First-principles data

When a Si atom (in C3H9Si; bonded to 3 C, and to O of the surface) of reacted SiMe3Cl (split into C3H9Si (on O) and Cl (with no bond to the surface)) on amorphous Ta2O5 surface with OH at an areal density of 4.7 nm⁻² (surface coverage 0.79 nm⁻²) is calculated with HSE06 ΔSCF on r²SCAN+rVV10 geometries (remark: its lab check passed, but had no case like this; one small patch, and a learned potential made the glass; the surface is metastable, as it has a lower form; other products may be lower), the BE(Si 2p3/2) relative to E_vac of the surface prior to adsorption (single-line experimental calibration) is 105.03 eV.
When a surface Si atom (bonded to 4 N; 0.6 Å below the adsorbate-free surface's top heavy atom; one of 3 alike) beside intact adsorbed SiMe3(NMe2) on adsorbate-free β-Si3N4(10-10) (surface coverage 0.76 nm⁻²) is calculated with r²SCAN ΔSCF on r²SCAN+rVV10 geometries (remark: its lab check passed, but had no case like this; a bond of the surface opens), the BE(Si 2p3/2) relative to E_vac of the surface prior to adsorption (single-line experimental calibration) is 108.18 eV, the Si 2p3/2 BE shift from the substrate signal is 0.79 eV, the initial-state part of BE(Si 2p3/2) − BE(substrate Si 2p3/2) is 0.91 eV and the final-state term of ΔEB(Si 2p3/2) relative to the substrate peak is -0.12 eV.
We ran RPBE ΔSCF on r²SCAN+rVV10 geometries on a surface Si atom (bonded to Si and 4 Ti, and to Ta of the adsorbate; 0.1 Å below the adsorbate-free surface's top heavy atom; one of 2 alike) beside reacted TaF5 (split into F4Ta (on Si and Ti) and F (on Ti)) on clean C54-TiSi2(001) slab (surface coverage 0.64 nm⁻²) (remark: its lab check passed, but had no case like this; the thin slab distorts; the surface is metastable, as it has a lower form; other products may be lower) and found that its Si 2p3/2 BE (vs. EF, one-point calibration to experiment) is 99.01 eV and its Si 2p3/2 BE shift from the substrate signal is -0.07 eV.
When a Si atom (in C3H9OSi; bonded to O and 3 C) of reacted SiMe3(OH) (split into C3H9OSi (on Hf) and H (on O)) on pristine (-111) facet of m-HfO2 (surface coverage 0.76 nm⁻²) is calculated with HSE06 ΔSCF on r²SCAN+rVV10 geometries (remark: its lab check passed, but had no case like this; other products may be lower), the BE(Si 2p3/2) relative to E_vac of the surface prior to adsorption (single-line experimental calibration) is 105.44 eV.